[DFT-HSE06] VNb2CN2 in I4/mmm, at the lattice parameters of TiNb2CN2: calculated bandgap energy = 0.00 eV
[DFT-r2SCAN] Li2LaAlO4 in I-42m, +2.4% biaxial strain in the (110) plane: lattice strain perpendicular to the (110) planes = -2.078 %
[DFT-r2SCAN] Sr6S5Se in C2/m, (001) plane strained biaxially by +2.25%, remaining dimensions unchanged: half-trace of the in-plane stress tensor (compression negative) = 2.448 GPa
[DFT-r2SCAN] Ti-Ta-V-Mn compound Ti4TaV3Mn2 in Amm2, [100] axis strained uniaxially by +3%: cell length a = 4.474 angstrom, cell length b = 4.289 angstrom, cell length c = 15.27 angstrom, crystal density = 7.198 g/cm3, mean nearest-neighbour (NN) spacing = 2.534 angstrom, shortest V–X distance (X in the first shell) = 2.457 angstrom
[MACE-MPA-0 (machine-learned potential)] CaB2ZrO6 in R-3c: bulk modulus B0 = 107 GPa
[DFT-PBEsol] InAl2NAs2 in Imm2, (100) biaxial strain, ε = -2.25% (remark: without LO-TO splitting): highest Γ-point phonon frequency = 743 1/cm
[DFT (LDA)] γ2′-AuCd: DOS near EF (about ±0.4 eV) = 0.287 states/eV per atom
[r2SCAN+SOC] HfRu2B2 (hafnium ruthenium boride) in I4/mmm, under 8 GPa: calculated bandgap energy = 0.00 eV